Compound & Space group & Case & Theory & Strain-induced change in total energy [meV atom⁻¹] & Average of the two in-plane principal stresses (tension taken as positive) [GPa] \\
\hline
C$_{2}$GeSi & P3m1, #156 & +2% (0001) biaxial strain, out-of-plane dimension fixed & DFT (r2SCAN) & 15.28 & 10.53 \\